DFT results

RaBi₂O₆ (P3̄1m) by r²SCAN → volume 18 Å³/atom
Li2ScRuO6 (Fm-3m) by MS0 → energy of formation -1.7 eV/atom